1. rhombohedral SnIn2CaO6 (space group R3), neutral F in an interstitial position, simulation box of 30 atoms: DFT (PBEsol) net magnetic moment of the simulation cell (spin only) 0.997 μ_B, largest local spin magnetic moment μ_spin 0.174 μ_B
2. tetragonal Pd5ScS (space group P4/mmm), neutral S self-interstitial, simulation box of 28 atoms: LDA (VWN) DOS near EF (about ±0.4 eV) 0.442 states/eV per atom
3. cubic GaPtCoMn (space group F-43m), (110)-oriented surface, 6.3 Å thick: HSEsol DOS near EF (about ±0.2 eV) 0.386 states/eV per atom, DOS spin polarization near EF -13.44 %, largest local spin magnetic moment μ_spin 4.259 μ_B
4. monoclinic Al5IrNi2Co2 (space group C2/m): DFT (LDA) DOS near EF (about ±0.4 eV) 0.489 states/eV per atom
5. rhombohedral nickel dioxide (NiO2) (space group R-3m), 2D sheet, 3-layer: DFT (LDA) conduction-band effective mass 0.85 m_e
6. hexagonal ZnV4GeC2 (space group P-6m2), (11-20)-oriented surface, 5.9 Å thick: r²SCAN+rVV10 γ_surf 2.9 J/m²
7. monoclinic ordered Hf0.2Zr0.8Se2 (space group C2/m): SCAN+rVV10 (remark: doubtful: it includes the strain energy of another functional's geometry) formation energy per atom -1.5 eV/atom
8. monoclinic Ag2SbTe2Se (space group Cm), neutral Se vacancy, simulation box of 36 atoms: DFT (PBEsol) (remark: doubtful: the average over energy may be far from the value at the Fermi level itself, and can even change the other way) DOS near EF (about ±0.4 eV) 0.494 states/eV per atom
9. M-type GdTaO4 (space group C2/c), (010) surface, 11.0 Å film: DFT (r2SCAN) magnetic moment per atom 1.2 Bohr magnetons per atom
10. tetragonal In2ScYN4 (space group P4mm), (110)-oriented surface, 4.7 Å thick: DFT (LDA) electron affinity (EA) 3.5 eV
11. Ba2PtCuZn6 (space group R-3m): DFT (PBEsol) formation energy per atom -0.3 eV/atom
12. monoclinic FeTa5 (space group C2/m): hybrid DFT (HSE06) calculated band gap 0.0 eV
13. cubic RhIrMnHf (space group F-43m), (110)-oriented surface, 4.4 Å thick: DFT (PBEsol) E_vac − EF 4.2 eV
14. AlZn2Pd6La3, (10-10)-cut slab, approximately 10 Å thick, indexed in the ordered unit cell, with Sc on the outermost La sites: hybrid DFT (HSE06) (remark: doubtful: the cells may differ in a second way, such as a distortion that only some of them made, so their differences needn't come from the stated change) E_vac − EF 4.1 eV
15. In6GaNAs6 (space group Cm), neutral In-on-As antisite (site 3 of 6), 42-atom cell, from the pure elements: DFT (LDA) (remark: doubtful: it includes the strain energy of another functional's geometry) formation energy E_f 1.9 eV
16. InMoO4F (space group C2/m), As substituting for O (site 3 of 3), 1 in 16: DFT (PBEsol) net magnetic moment of the simulation cell (spin only) 1 μ_B, largest local spin magnetic moment μ_spin 0.385 μ_B
17. rhombohedral Ga3Pt3Mg (space group R-3), (10-11)-oriented surface, 11.0 Å thick: HISS DOS near EF (about ±0.2 eV) 0.248 states/eV per atom
18. In2AlN2As (space group P3m1): hybrid DFT (HSE06) DOS near EF (about ±0.4 eV) 0.060 states/eV per atom
19. tetragonal SnAuPd2 (space group P4/mmm), neutral O in an interstitial position, vs. pure elements, 32 atoms/cell: BEEF-vdW (remark: doubtful: it relaxed to a cell whose proportions differ from the given one's by over 8%) formation energy E_f -0.2 eV
20. tetragonal Au6Si (space group P4/mmm), substitutional Cu impurity at the Au site (site 2 of 3), site fraction 1/24: DFT (r2SCAN) DOS near EF (about ±0.4 eV) 0.300 states/eV per atom
21. Ca4PdO6 (space group R-3c): hybrid DFT (HSE06) calculated maximum gap around the Fermi energy 3.719 eV, calculated HOMO-LUMO energy gap ΔEHL 3.719 eV
22. cubic ordered CsCl0.75Br0.25 (space group Pm-3m), substitutional Se impurity at the Br site, site fraction 1/4: PBEsol+D3(BJ) calculated maximum gap around the Fermi energy 3.416 eV, calculated HOMO-LUMO energy gap ΔEHL 0.000 eV
23. trigonal CoIr2Sc3 (space group P-3m1), (10-10)-oriented surface, 7.7 Å thick: DFT (r2SCAN) (remark: doubtful) γ_surf 2.1 J/m²
24. cubic La7Mg (space group Fm-3m), neutral antisite La on the Mg sublattice, Mg-rich environment, 32 atoms per supercell: SevenNet-0 (machine-learned potential) formation energy E_f 0.0 eV